DFT results

When the C primary knock-on atom (PKA) in carborundum (P63mc, No. 186) (4H structure, 0 K, supercell of 192 atoms, struck atom 4-fold coordinated by Si on one of the symmetry-distinct sites, initial kinetic energy 97.2 eV, directed ≈3° from [0001] and 68° from the line to a bonded atom, aimed 0.2 Å wide of the Si atom 3.1 Å down the path, one simulation) is calculated with r2SCAN molecular dynamics, the PKA displacement at t = 23.91 fs is 2.61 Å, the PKA displacement at t = 35.94 fs is 2.86 Å, the PKA displacement at t = 55.07 fs is 2.91 Å, the PKA displacement at t = 81.55 fs is 2.91 Å, the PKA displacement at t = 120.92 fs is 2.40 Å and the PKA displacement at t = 180.2 fs is 2.77 Å.